First-principles data

GGA-PBEsol predicts that Pt2RhCu3 intermetallic (P4/mmm, No. 123) has an average DOS within approximately ±0.2 eV of the Fermi level of 1.223 states/eV per atom, a spin polarization near EF of -15.78 %, an arithmetic mean of the Voigt and Reuss shear moduli of 68.22 GPa, a VRH-averaged elastic modulus E of 185.7 GPa, a single-crystal elastic constant C11 of 331.1 GPa and a single-crystal elastic constant C12 of 157.8 GPa.
SevenNet-l3i5 (machine-learned potential) predicts that TiCuIn intermetallic (P63mc, No. 186) (lattice parameters set to HfCuIn values) (remark: doubtful: it relaxed to a cell whose proportions differ from the given one's by over 8%; without LO-TO splitting) has an ω_max(Γ) of 183 cm^-1.
HSE predicts that LaRhAs (I41md) (-2.25% biaxial strain in the (001) plane, other dimensions held) has a wavenumber of the lowest-lying optical phonon at the Brillouin zone centre (negative if imaginary) of 74.06 cm^-1.
SevenNet-l3i5 (machine-learned potential) gives V2AgPd5 intermetallic (I4/mmm, No. 139) (remark: not the ground state) a wavenumber of the lowest-lying optical phonon at the Brillouin zone centre (negative if imaginary) of -38.60 cm^-1.
rVV10 gives CaMgIn2I6 (Pm) a conduction-band effective mass of 0.56 m_0.
DFT-LDA gives the zinc silicide Zn2Si (Fm-3m, No. 225) (remark: without LO-TO splitting) an ω_max(Γ) of 257 cm^-1.
r²SCAN predicts that PdPt3Ag (C2/c) has a density ρ of 17.14 g cm⁻³, a nearest-neighbor distance averaged over all atoms of 2.746 Å, an a-axis length of 4.879 Å, a cell length b of 13.90 Å, a c-axis lattice parameter of 4.866 Å and a lattice parameter β (conventional cell) of 110.2 deg.
r²SCAN+SOC gives the molybdenum germanide MoGe2 (P6222, No. 180) a heat of formation of -0.05 eV/atom.
DFT-LDA gives wurtzite-kesterite Ag2ZnSiS4 (-1% [001] uniaxial strain) an atomic volume of 19.8 Å^3/atom.
GGA-PBEsol predicts that the barium strontium tantalum oxide Ba3SrTa2O9 (P-3m1, No. 164) (+2.4% biaxial strain in (10-10), no Poisson relaxation) has a wavenumber of the lowest-lying optical phonon at the Brillouin zone centre (negative if imaginary) of -97.19 cm^-1.
PET-OMat-S (machine-learned potential) gives Cu2 Se2 Si1 Te2 Zn1 (C2, No. 5) a heat of formation of -0.28 eV/atom.
GGA-PBEsol predicts that Co3 Pt3 Ru3 Ta1 V2 (P-1, No. 2) has an atomic volume of 13.0 Å^3/atom.
rSCAN gives Al1 B2 N3 (Imm2, No. 44) an atomic volume of 7.2 Å^3/atom.
r²SCAN gives the indium aluminum nitride InAl2N3 (P-3m1, No. 164) (+0.8% [11-20] uniaxial strain) an atomic volume of 9.7 Å^3/atom.
r²SCAN+SOC predicts that InGa3P2Sb2 (P3m1) has an average DOS within approximately ±0.2 eV of the Fermi level of 0.022 states/eV per atom.
r²SCAN predicts that the scandium barium tantalum oxide ScBa2TaO6 (Amm2, No. 38) has an atomic volume of 14.1 Å^3/atom.
WC predicts that Ge2 O12 Y5 (C2/m, No. 12) (remark: doubtful: it includes the strain energy of another functional's geometry) has a heat of formation of -2.99 eV/atom.
r²SCAN gives V3Ag intermetallic (Pm-3n, No. 223) (remark: doubtful) an arithmetic mean of the Voigt and Reuss shear moduli of 74.61 GPa, a VRH-averaged elastic modulus E of 195.7 GPa, a single-crystal elastic constant C11 of 319.4 GPa, a single-crystal elastic constant C12 of 99.90 GPa, a single-crystal elastic constant C44 of 57.36 GPa and a polycrystalline Poisson's ratio ν (Hill average) of 0.311.
Experimentally, unstrained Sc2S3 (Fddd) has a band gap of 2.8 eV. LDA (VWN) gives the scandium sulfide Sc2S3 (C2/m, No. 12) (-1.5% [010] uniaxial strain) a computed smallest direct gap of 1.196 eV.
PET-MAD-S 1.6 (machine-learned potential) predicts that Ag2Cu3In intermetallic (P-62m, No. 189) has a heat of formation of 0.11 eV/atom.
HSE predicts that KB3S5 (P1) has a heat of formation of -0.71 eV/atom.
DD-r²SCANH predicts that the indium aluminum sulfide In3AlS6 (Cm, No. 8) ([100]–[010] shear strain: +3.6%) (remark: doubtful: the cells may differ in a second way, such as a distortion that only some of them made, so their differences needn't come from the stated change) has a computed smallest direct gap of 2.321 eV.
r²SCAN predicts that ZnLaSn intermetallic (I4/mmm, No. 139) (lattice parameters set to MgLaSn values) has a computed energy gap of 0.00 eV.
r²SCAN gives the titanium aluminum antimonide Ti2AlSb3 (P-4m2, No. 115) an electrical resistivity at 300 K of 36.8 uOhm cm.
WC predicts that Ga2Te3 (I41md) has an atomic volume of 34.5 Å^3/atom.
In experiments on AlF3 (R-3c), the band gap is 11.0 eV (approximate value). HSE gives alpha-AlF3 a computed energy gap of 10.58 eV.
r²SCAN gives As2 Mg1 O6 (P-31m, No. 162) (remark: without LO-TO splitting) an ω_max(Γ) of 757 cm^-1.
MACE-MPA-0 (machine-learned potential) predicts that ScAuGe (P63mc) (-0.5% uniaxial strain along [11-20]) has an E(ε) − E(0) of 0.141 meV/atom and a stress along the uniaxial loading direction (positive for tension) of -0.476 GPa.
MS-B86bl predicts that HfAu intermetallic (P4/nmm, No. 129) has a computed energy gap of 0.00 eV.
HSE predicts that MgCd7C4 (P-43m) has an average DOS within approximately ±0.4 eV of the Fermi level of 0.057 states/eV per atom and a largest normal-mode wavenumber at the simulation cell's Brillouin-zone center of 427.7 cm^-1.
vdW-DF-cx gives the scandium gallium nitride Sc3GaN4 (Pmmm, No. 47) a computed energy gap of 0.47 eV.
PET-MAD-S 1.6 (machine-learned potential) predicts that C4 N4 Pt1 Zn1 (P42/mcm, No. 132) has an atomic volume of 19.4 Å^3/atom.